Simulation summary

trigonal AlGa₂P₂As in P3̄m1, #164 was studied in GGA-PBEsol, where its volume per atom equals 17.1 A^3/atom.